First-principles data

- Mg2VO3 (space group P-3m1): r²SCAN Λ<sub>50</sub> at room temperature (phonon BTE, r2SCAN) 26.6 nm, proportion of the scattering of heat-conducting phonons due to four-phonon processes at room temperature with the r²SCAN meta-GGA 7.03 %